First-principles data

Task: estimate the r2SCAN+SOC result for strontium ruthenium rhodium oxide (Sr₂RuRhO₆) (R-3).
Answer: net magnetic moment μ 0.30 μ_B/atom

Task: estimate the AM05 result for Li5MnPt6 (Immm) (spins ferromagnetic).
Answer: calculated band gap 0.00 eV

Task: estimate the PET-OMat-S (machine-learned potential) result for RhNi6Ag (P4/mmm).
Answer: Hill shear modulus 78.53 GPa, Young's modulus (Voigt–Reuss–Hill average) 206.1 GPa, second-order elastic constant C11 249.7 GPa, second-order elastic constant C12 148.7 GPa, second-order elastic constant C13 151.2 GPa and second-order elastic constant C33 245.4 GPa

Task: estimate the HSE result for lead cadmium tin telluride (Pb₂CdSnTe₄) (Cccm) (+0.8% uniaxial strain along [100]).
Answer: calculated band gap 0.00 eV

Task: estimate the r²SCAN result for indium tin sulfide (In₂SnS) (Cm).
Answer: ρ_calc 4.921 g/cm3 and mean nearest-neighbour distance 2.695 Å

Q: What does SevenNet-l3i5+D3(BJ) (machine-learned potential) give for La₂CI₂ (P-3m1)?
A: The formation enthalpy is -1.15 eV atom⁻¹.

Q: What does r2SCAN+D4 give for InSeBr (indium selenobromide) (P6₃mc)?
A: The harmonic average of the effective mass of holes over crystal directions is 0.582 m_0.

Task: estimate the MS1 result for Ca2VO3 (Immm).
Answer: net magnetic moment μ 0.00 μ_B/atom

Q: What does HSE give for PbZn₃SSe₃ (Pmm2) (+1.5% uniaxial strain along [010])?
A: The electron band mass is 0.28 m_0.

Q: What does HSE give for Ge₃Bi₂Te₆ (R3m) (at 4 GPa)?
A: The calculated band gap is 0.00 eV.
Experiment gives Ge3Bi2Te6 (R-3m) at ambient pressure a band gap of 0.24 eV (0 K).

Task: estimate the r²SCAN result for zirconium nickel germanide (ZrNi₃Ge₄) (Pm).
Answer: formation enthalpy -0.23 eV atom⁻¹

Task: estimate the rVV10 result for C14H10N4Se4 (P-1) (at 1 GPa).
Answer: average volume per atom 11.0 A^3/atom